DFT results

## monoclinic β polymorph of Ga2O3 (C2/m) with Ga-site Zr doping (site fraction 4.17%, dopant density 1.6×10²¹/cm³), periodic array of neutral dopants, site beside 6 O, at the undoped r2SCAN lattice, site symmetry m, no spin-orbit coupling
HSE06 on r²SCAN geometries results
remark: this method missed its lab check
E_F − E_V: 5.511 eV
increase in the optical gap ΔE_g,opt: 1.386 eV
electron optical effective mass: 0.457 m0
bare plasma energy: 2.19 eV

## β-Ga2O3 (C2/m) with Ce on 4.17% of the Ga sites (1.6×10²¹ cm⁻³), periodic array of neutral dopants, site beside 6 O, at the undoped r2SCAN lattice, site symmetry m, no spin-orbit coupling
TASK on r²SCAN geometries results
remark: the same calculation in HSE06 missed its lab check; dopant states pin the Fermi level, so the carrier count is an estimate
E_F − E_V: 4.543 eV
increase in the optical gap ΔE_g,opt: 0.486 eV

## 4H polytype of SiC (P6₃mc) in which arsenic occupies 1.56% of the carbon sites (7.6×10²⁰ dopants per cm³), periodic array of neutral dopants, site beside 4 Si (hexagonal), at the undoped r2SCAN lattice, site symmetry 3m, no spin-orbit coupling
LAK on r²SCAN geometries results
remark: the same calculation in HSE06 missed its lab check; another form is close in energy, and other methods may prefer it; the Fermi level is uncertain
E_F − E_V: 3.169 eV

## InGaZnO4 (R3m) with Ge on 11.1% of the Zn sites (1.4×10²¹ cm⁻³), crystal with Ga and Zn in separate layers, periodic array of neutral dopants, at the undoped r2SCAN lattice, no spin-orbit coupling
LAK on r²SCAN geometries results
remark: the same calculation in HSE06 missed its lab check
E_F − E_V: 3.816 eV
increase in the optical gap ΔE_g,opt: 1.841 eV
electron optical effective mass: 0.601 m0
bare plasma energy: 2.50 eV

## SiGe (F-43m) with Sb on 6.25% of the Ge sites (1.5×10²¹ cm⁻³), ordered alloy, periodic array of neutral dopants, at the undoped r2SCAN lattice, no spin-orbit coupling
LAK on r²SCAN geometries results
remark: the same calculation in HSE06 missed its lab check; the sampled k-points may miss some valleys
E_F − E_V: 1.435 eV
electron optical effective mass: 0.406 m0
bare plasma energy: 2.23 eV

## SiGe (F-43m) with Sb replacing 3.7% of the Si atoms (8.7×10²⁰ cm⁻³), ordered alloy, periodic array of neutral dopants, at the undoped r2SCAN lattice, no spin-orbit coupling
LAK on r²SCAN geometries results
remark: the same calculation in HSE06 missed its lab check
E_F − E_V: 1.343 eV
electron optical effective mass: 0.387 m0
bare plasma energy: 1.76 eV

## InGaZnO4 (R3m) with F on 6.25% of the O sites (3.1×10²¹ cm⁻³), crystal with Ga and Zn in separate layers, periodic array of neutral dopants, site beside 1 Ga and 3 Zn, at the undoped r2SCAN lattice, site symmetry 3m, no spin-orbit coupling
HSE06 on r²SCAN geometries results
remark: this method missed its lab check; another form is close in energy, and other methods may prefer it
E_F − E_V: 4.921 eV
increase in the optical gap ΔE_g,opt: 1.932 eV
electron optical effective mass: 0.611 m0
bare plasma energy: 2.63 eV

## Sn-doped In2O3 (Ia-3, 6.25% of In sites substituted, 1.9×10²¹ cm⁻³), periodic array of neutral dopants, site beside 6 O, at the undoped r2SCAN lattice, site symmetry -3, no spin-orbit coupling
HSE06 on r²SCAN geometries results
remark: this method missed its lab check; another form is close in energy, and other methods may prefer it
E_F − E_V: 4.118 eV
increase in the optical gap ΔE_g,opt: 1.558 eV
electron optical effective mass: 0.428 m0
bare plasma energy: 2.48 eV